Crystal, Case, Theory, Remark, Result
amorphous HfO2 film surface with an areal OH density of 6.7/nm², "reaction O-H* + Ru(EtCp)2 → O-Ru(EtCp)* + EtCpH (Ru(EtCp)2 = bis(ethylcyclopentadienyl)ruthenium) at a full inhibitor layer of butanethiol (bound by BuSH + OH* → C4H9S* + H2O; 3.3 per nm²), 1.19 nm² surface unit cell", rev-vdW-DF2//r²SCAN+rVV10, not checked against measurements; one patch of a glass that a learned potential made, energy change of reaction from isolated reactants to adsorbed products 0.61 eV
gaseous SbHF⁻, "singlet, anion of: fluorohydridoantimony", ωB97X-D3(BJ), -, Hirshfeld atomic charge of Sb -0.49 e; Hirshfeld atomic charge of H -0.13 e; Hirshfeld atomic charge of F -0.38 e
β-Si3N4(0001) surface with 6.0 NH2/nm² and 6.0 NH/nm², "reaction N-H* + HfI4 → N-HfI3* + HI (first ligand exchange), surface cell area 1.50 nm²", transition-state theory on ωB97M-V//r²SCAN+rVV10, r2SCAN+rVV10 missed its lab check on barriers; a lower path may exist; the products lie above the transition state, log10 of the reaction rate per free site in s⁻¹ from the gas at 1 Torr and 400 °C 4.2
"ZnEt2 adsorbed on Ge(100)-(2×1), with one Cl on each dimer atom", "coverage 0.78 per nm², reacted: split into ZnC2H5Cl (with Cl from the surface, unbound) and C2H5 (on Ge), 1 Zn-C bond opened", ωB97M-V//r²SCAN+rVV10, not checked against measurements; other products may be lower, reactive adsorption energy relative to the gas-phase molecule (negative = exothermic) -1.77 eV
hydroxylated (101) face of α-cristobalite SiO2 with 4.9 OH nm⁻² present as single silanols, "band of the Si-O stretch of OH bonded to Si (mixed with the motion of the slab's own bonds; 2 modes per cell) at the reacting site after the step Hf-O-H* + SiCl4 → Hf-O-SiCl3* + HCl (earlier: HfCl4 binds at O-H and loses Cl as HCl, then H2O replaces the grafted group's Cl with OH, releasing HCl (three times)), 1.6 nm² supercell", DFT-PBEsol, "not checked against measurements; a dipole slope is far from the other methods'; the product may have lower forms; rough, from few k-points", IR band intensity per simulation cell (sum over both field directions parallel to the surface) 120 km/mol
oxygen vacancy (V_O) close to the interface between amorphous Hf0.5Zr0.5O2 and amorphous SiO2, "at a depth of 3.1 Å in amorphous SiO2 from interface 1, 2-fold coordinated by Si", HISS, one site in one model; a metastable level in HSE06; a nearby site is lower; a lower state of another sort isn't counted; not converged with the cell's size; the same calculation in HSE06 missed its lab check, thermodynamic transition level ε(+2/+1) relative to the valence band maximum of amorphous Hf0.5Zr0.5O2 4.14 eV
clean (10-10) surface of AlN following HCl adsorption to a coverage of 9.7 molecules/nm², surface unit cell of 0.93 nm², r²SCAN+rVV10, "a rebuilt layer, which a real surface needn't reach; from a provisional projection", "mean ICOHP per Cl-Al bond, added Cl with 1 Al neighbors -6.60 eV; avg. Cl-Al bond order from ICOBI, added Cl on 1 Al 0.80"
splitting of surface-bound Ru(CH2C(CH)CH2)(C6H6) into surface-bound Ru(C6H6) and CH2C(CH)CH2 on ruthenium(0001), -, RPBE//rev-vdW-DF2, this method puts whole depositions too far uphill, ΔE of reaction with adsorbates at infinite separation -0.12 eV
bare wurtzite ZnO(10-10), "ordered monolayer of the thiol C10H5F17S (R-SH → RS* + H*, R = 1H,1H,2H,2H-perfluorodecyl, H* on a surface anion), 2.39 × 10¹⁴ molecules/cm², 2 per cell", rev-vdW-DF2, this kind of calculation missed its lab check, "film thickness from the topmost atom of the uncoated substrate to the topmost atom of the monolayer, ignoring hydrogen 10.2 Å"
gas-phase reaction Nb(OiPr)5 + H2O → Nb(OH)(OiPr)4 + iPrOH, -, transition-state theory on PBE0-D3(BJ), not checked against measurements; the saddle lies below the separated products; the reactants first form a complex; the barrier from the reactants' complex may be much higher, log10 k_eff (s⁻¹) per molecule at 100 Pa co-reactant pressure and 200 °C 3.1; log10 k_eff (s⁻¹) per molecule at 100 Pa co-reactant pressure and 300 °C 2.8; log10 k_eff (s⁻¹) per molecule at 100 Pa co-reactant pressure and 400 °C 2.6
gas-phase dissociative ionization e⁻ + Si(allyl)Cl3 → Si(allyl)Cl2⁺ + Cl + 2 e⁻, -, CCSD(T)//ωB97X-D3(BJ), not checked against measurements, thermochemical onset at 0 K 11.80 eV
TS2 for H2SO4-assisted Si–O hydrolysis of Si(OSiH3)(OH)2-OSiH3 (SiO2 cluster model) in water, "3 further explicit waters, etchant at 1 mol/L, its parts already together, associative path; at this point: 2 H transfers", B3LYP-D4/C-PCM, -, r(Si–O_leaving) 1.888 Å; imaginary frequency magnitude 621 1/cm
cleavage of Ti(CH3)F3* into TiF3* and CH3* on γ-TiAl(110) terminated by Al, -, harmonic transition-state theory on optB88-vdW//rev-vdW-DF2, the same calculation in rev-vdW-DF2 missed its lab check on barriers, "log10 of the rate constant of the forward reaction in s⁻¹ at 200 °C 3.1; log10 of the rate constant of the forward reaction in s⁻¹ at 300 °C 5.0; log10 of the rate constant of the forward reaction in s⁻¹ at 400 °C 6.3; lg(k_rev/s⁻¹) at 300 °C, site-normalised, unit coverages 9.2"
"cleavage of iodine from surface-bound SiBrI2, with SiBrI and I both staying adsorbed, on TaSi2(10-12) terminated by silicon", -, RPBE//rev-vdW-DF2, not checked against measurements; the surface itself rearranges, ΔE of reaction with adsorbates at infinite separation -0.20 eV
one Ag atom on free-standing graphene with a six-atom hole (one ring) whose 6 rim atoms are replaced by O, at the transition state for passing through, r²SCAN+rVV10, -, distance from the sheet's mid-plane 0.00 Å; Ag Bader charge 0.43 e; shortest Ag-O distance 2.82 Å; ΔE_def(sheet) 0.02 eV
gaseous TiF4, -, PBE0-D3(BJ), -, dipole moment (magnitude) 0.01 D; HOMO energy -12.50 eV; computed HOMO–LUMO energy gap 9.49 eV; zero-point energy 25.0 kJ/mol; S°(298 K) 307 J/(mol K)